DFT results

## TiN(100) (clean surface), surface Ti atom (bonded to 5 N, and to N of the adsorbate; 0.1 Å below the adsorbate-free surface's top heavy atom) beside the adsorbed product of the step SiH2(NHtBu)2 → SiH2(NHtBu)* + NHtBu*, adsorbate coverage of 0.86 per nm²
r2SCAN+rVV10 results
remark: the program warned about the relaxation's electronic state; the product may have lower forms
shortest bond length Ti-N: 2.00 Å
longest bond length Ti-N: 2.30 Å
bond length Ti-N (to the adsorbate): 2.39 Å

## Ir(111) (clean surface), Ti atom (in C4H12N2Ti; bonded to 2 N, and to 3 Ir of the surface) of the adsorbed product of the step Ti(NMe2)3* → Ti(NMe2)2* + NMe2* (earlier: Ti(NMe2)4 dissociates at its bond to NMe2), adsorbate coverage of 0.98 per nm²
r2SCAN+rVV10 results
remark: the product may have lower forms
shortest bond length Ti-N: 1.93 Å
longest bond length Ti-N: 2.04 Å
shortest bond length Ti-Ir (to the surface): 2.38 Å
longest bond length Ti-Ir (to the surface): 2.74 Å
height above the adsorbate-free surface's top heavy atom: 2.0 Å